Computed values

At the HISS level, V2Cr3 in I4/mmm shows an atomic volume of 11.6 Å^3/atom. At the HSE06 level, Pb2SrS3 in Immm (at the lattice parameters of Ba2SrS3) shows a calculated smallest direct gap of 2.327 eV. According to HSE12s, MgZnAl in I4mm (remark: without LO-TO splitting) has a top zone-centre optical mode of 242 cm^-1. At the LDA level, Ta2W2MoN5 in P3m1 (uniaxial [0001] strain of +0.8%) shows an electronic density of states near the Fermi level (within about 0.2 eV) of 0.402 states/eV per atom, an E_strained − E_unstrained of 1.139 meV per atom and a uniaxial stress (tension positive) of 4.825 GPa.